DFT results

Formula & Space group & Theory & Result \\
\hline
ScGaSeS$_2$ & #31 & DFT (r2SCAN) & average volume per atom 22.6 Å^3/atom \\
rhombohedral potassium iodate & - & at 0 K, r2SCAN & maximum clamped Pockels coefficient r^S 10.35 pm/V; clamped (n³r)_max 63.9 pm/V; highest ratio of constant-strain n³r to relative permittivity along the field 7.17 pm/V \\